Simulation summary

Crystal	Symmetry	Theory	Average of the 7 shortest interatomic distances from the Cd site [Å]
CdAsP	C2	PBEsol	2.902